melt-quenched amorphous InGaZnO4 (quench rate 270 K/ps), O atom (bonded to 1 In and 3 Ga at 1.86 to 2.62 Å), undefected host, quenched structure no. 4; r2SCAN (remark: such values missed their lab check; a learned potential made the glass; the sign means little, as η is near 1); oxygen-17 quadrupolar coupling C_Q -3.44 MHz; η (EFG) 0.92